Computed values

compound  system  method  remark  result
fcc Cu(111)/F/fcc Cu(111) junction with 12 F atoms per nm²  listed from the bottom up, close-packed rows parallel, the two leads aligned  DFT-PBEsol  the same calculation in r2SCAN missed its lab check; an idealized interface  work of separation (at the weakest cut) 0.69 J/m²
amorphous mixed oxide of indium, gallium and zinc in the atomic proportions 1:4:1  O atom (bonded to 2 In and 1 Ga; 2.69 Å from the defect) at an O vacancy (charge 0; the missing O was bonded to 1 In and 2 Ga; nearest metals Ga at 1.3 Å, Ga at 1.6 Å, In at 2.2 Å, In at 3.4 Å and Ga at 3.4 Å)  DFT (r2SCAN)  not checked against measurements; a learned potential made the glass; with the core hole its sign may differ  initial-state O 1s binding-energy shift (relative to its element's mean in the defect-free film) -0.23 eV; initial-state O 1s binding-energy shift (relative to the same atom without the defect) 0.09 eV
amorphous SiO<sub>2</sub> with 4.1 OH/nm²  reaction O-H* + MoCl5 → O-MoCl4* + HCl at a full inhibitor layer of (tert-butyl)(dimethylamino)dimethylsilane (bound by SiMe2(tBu)(NMe2) + H* → SiC6H15* + C2H7N; 2.1 per nm²), less one molecule per cell,, 1.45 nm² cell  r2SCAN+rVV10  one patch of a glass that a learned potential made; the slab has a lower form  Bader charge of the reacting O atom at the transition state -1.39 e; Bader charge of the reacting H atom at the transition state 0.54 e; Bader charge of the reacting Mo atom at the transition state 2.20 e; Bader charge of the reacting Cl atom at the transition state -0.49 e
H at an interstitial site in a-InGaZnO<sub>4</sub>  168-atom sample no. 5  HISS + transition-state theory with r2SCAN prefactors  a learned potential made the glass; the activation energy is too high, to judge by measurements; the highest saddle's energy is only estimated  log10 of the defect's diffusivity in cm²/s (charge +1, at 100 °C) -18.2; log10 of the defect's diffusivity in cm²/s (charge +1, at 200 °C) -14.8; log10 of the defect's diffusivity in cm²/s (charge +1, at 300 °C) -12.6; log10 of the defect's diffusivity in cm²/s (charge +1, at 400 °C) -11.0
SiHI2 adsorbed on Si-terminated CoSi2(111) precovered with 16.1 Si per nm²  1.12 nm² cell  r2SCAN+rVV10//rev-vdW-DF2  the same calculation in rev-vdW-DF2 missed its lab check on clean surfaces  formation energy (against HI(g), SiH4(g) and H2(g)) -2.48 eV
α-Al<sub>2</sub>O<sub>3</sub>(0001) slab with a fluorinated surface holding 10.2 F per nm²  reaction AlH* + F* + H2(g) → AlH2* + HF(g) at a top Al atom (originally bonded to 3 F and 3 O), in a rebuilt form of the surface, 1.37 nm² cell  ωB97M-V//r2SCAN+rVV10  not checked against measurements; a state may be metastable; the starting site has a lower form; the surface has many rebuilt forms, and lower ones may exist  reaction energy of the ligand's uptake 2.75 eV
Mo(110), with half a layer of O in threefold hollows (2×1)  C atom (in C5HF6O2; bonded to 3 F and C; one of 2 alike) of reacted hexafluoroacetylacetone (enol) (split into C5HF6O2 (on Mo) and H (on O)), coverage 0.89 per nm²  r2SCAN ΔSCF on r2SCAN+rVV10 geometries  not checked against measurements; other products may be lower  core-level C 1s binding-energy shift (relative to C bonded to 3 F and C in gaseous Hhfac, 1.32, 1.34, 1.35 and 1.54 Å from its heavy neighbours, after adding the adsorbate-free surface's work function) -2.47 eV; initial-state part of the C 1s shift (relative to C bonded to 3 F and C in gaseous Hhfac, 1.32, 1.34, 1.35 and 1.54 Å from its heavy neighbours, after adding the adsorbate-free surface's work function) 0.01 eV; final-state (screening) part of the C 1s shift (relative to C bonded to 3 F and C in gaseous Hhfac, 1.32, 1.34, 1.35 and 1.54 Å from its heavy neighbours, after adding the adsorbate-free surface's work function) -2.48 eV
the second transition state in the aqueous cleavage of the Ga-O bond of Ga(OH)2(H2O)-OZn(OH)(H2O)2 (a cluster model of an oxide of In, Ga, Zn or Sn, such as IGZO or ITO) by H2O2 (keeping its O-O bond)  3 further explicit waters, etchant at 1 mol/L, a path on which the metal first binds the new group; at this point: Ga-O breaks  ωB97M-V/SMD//B3LYP-D4  -  Ga-O Wiberg bond order (bond to the leaving group) 0.14; intrinsic atomic orbital charge on the central Ga 1.30 e; intrinsic atomic orbital charge on the leaving O -1.11 e